Formula & Space group & System & Functional & Remark & Result \\
\hline
lanthanum zinc oxide La2ZnO4 & No. 12 & sulfur-for-oxygen substitution (site 4 of 4), x_S = 6.25% & DFT (PBEsol) & - & calculated max. energy gap near EF 2.953 eV; calculated energy separation between the highest filled and lowest empty states 2.953 eV \\
ordered AlAs0.75Sb0.25 & No. 8 & sulfur-for-arsenic substitution (site 4 of 4), x_S = 4.17% & HSE06 hybrid DFT & - & calculated max. energy gap near EF 1.623 eV; calculated energy separation between the highest filled and lowest empty states 0.000 eV \\
strontium lead titanium oxide SrPb2Ti3O9 & No. 6 & - & evGW0@r2SCAN & - & calculated max. energy gap near EF 4.333 eV; calculated energy separation between the highest filled and lowest empty states 4.333 eV \\
double perovskite Sr2GdRuO6 & - & neutral oxygen self-interstitial, supercell size: 40 atoms & HISS & not the ground state & calculated max. energy gap near EF 3.120 eV; calculated energy separation between the highest filled and lowest empty states 3.120 eV; cell spin magnetic moment 40 μB; largest local magnetic moment (spin contribution) 6.909 μB \\
niobium vanadium oxide NbV3O10 & No. 6 & - & BLYP & - & calculated max. energy gap near EF 1.780 eV; calculated energy separation between the highest filled and lowest empty states 1.780 eV \\
indium chromium sulfide InCrS3 & - & neutral chromium-on-indium antisite in a sheet, supercell size: 20 atoms & HISS & - & calculated max. energy gap near EF 2.400 eV; calculated energy separation between the highest filled and lowest empty states 2.400 eV; cell spin magnetic moment 15 μB; largest local magnetic moment (spin contribution) 3.059 μB \\
CaGeO3 perovskite & No. 62 & - & DD-r2SCANH & - & calculated max. energy gap near EF 5.011 eV; calculated energy separation between the highest filled and lowest empty states 5.011 eV \\
rubidium phosphide Rb2P3 & No. 69 & neutral vacant rubidium site (10-fold site), supercell size: 30 atoms & HSE06 hybrid DFT & doubtful: the moment doesn't fit the electron count, so bands are partly filled on this k-mesh & calculated max. energy gap near EF 0.998 eV; calculated energy separation between the highest filled and lowest empty states 0.000 eV; cell spin magnetic moment 0.764 μB; largest local magnetic moment (spin contribution) 0.087 μB \\
Mg3Cd3Zn2O8 & C2/m & - & GW (G0W0 from r2SCAN) & - & calculated max. energy gap near EF 2.734 eV; calculated energy separation between the highest filled and lowest empty states 2.734 eV \\
TiSiC2 & No. 156 & - & r2SCAN meta-GGA & - & calculated max. energy gap near EF 1.243 eV; calculated energy separation between the highest filled and lowest empty states 1.243 eV \\
lanthanum cobalt hydride LaCoH6 & No. 166 & - & PBEsol+SOC & - & calculated max. energy gap near EF 1.541 eV; calculated energy separation between the highest filled and lowest empty states 1.541 eV \\
Mg2SnSiN4 & No. 17 & neutral vacant silicon site, supercell size: 32 atoms & DD-r2SCANH & - & calculated max. energy gap near EF 2.049 eV; calculated energy separation between the highest filled and lowest empty states 2.049 eV; cell spin magnetic moment 4 μB; largest local magnetic moment (spin contribution) 0.748 μB \\